DFT results

According to rev-vdW-DF2, the reaction Ni(Me-amd)2* + H* → Ni(Me-amd)* + HMe-amd* on Ni/Si-terminated NiSi(111) precovered with 2.6 H per nm² (1.54 nm² cell, HMe-amd: N,N'-dimethylacetamidine, Me-amd: N,N'-dimethylacetamidinate) has a Ni-N distance in the transition state (breaking bond) of 2.11 Å, a N-H distance in the transition state (forming bond) of 1.32 Å, a magnitude of the transition state's imaginary frequency (rigid slab) of 1149 cm-1, a net Bader charge on the adsorbate in the transition state of -1.15 e and a zero-point correction to the forward barrier of -0.08 eV.